formula; system; method; remark; average bulk-referenced IP of the two surfaces [eV]
free-standing (100) slab of monoclinic (P21/c) HfO2 with 6 cation layers; 1 × (O → NH) per face per cell, cell area 27 Å²; one-shot HSE06 on r²SCAN+rVV10 orbitals and geometries; "this method missed its lab check; sensitive to the arrangement of H; the k-mesh can miss a band edge"; 7.09